Calculated properties

At the r2SCAN+SOC level, the (110) face of ordered Mg0.5Cd0.5S0.5Se0.5 (#123) (film 10.9 angstroms in thickness) (remark: doubtful: it includes the strain energy of another functional's geometry) shows a surface energy per unit area of 0.30 J m⁻². At the r²SCAN level, In on the Hg site in HgAg2SiS4 (#31) (1 of 4 replaced) shows an a of 7.823 Å, a unit-cell parameter b of 6.983 Å, a length of lattice vector c of 6.624 Å, a mean distance between the dopant and its 4 nearest neighbours of 2.647 Å and a ΔV/V (per-atom volumes) of 1.058 %. According to GGA-PBEsol, MnYC2 (#194) has a volume of 11.5 Å3/atom. According to r²SCAN, SnNiO3 (#161) has an a of 5.216 Å and a length of lattice vector c of 14.00 Å. According to SCAN+rVV10, HgAgLiBr4 (#82) has a conduction-band effective mass of 0.33 m0. According to r2SCAN+SOC, Pb on the Sn site in CuSbSnS4 (#74) (1 of 4 replaced) has an electronic density of states near the Fermi level (within about 0.4 eV) of 0.301 states/eV per atom. According to r²SCAN, the (110) face of Al4CuRh5 (#123) (film 8.4 angstroms in thickness) has a surface energy per unit area of 2.15 J m⁻². At the r²SCAN level, the (11-20) face of PdPtLa2 (#166) (film 6.3 angstroms in thickness) shows a mean nearest-neighbour distance of 2.925 Å, a vertical distance between the film's topmost and bottommost nuclei of 4.178 Å and a shortest interatomic distance of 2.888 Å.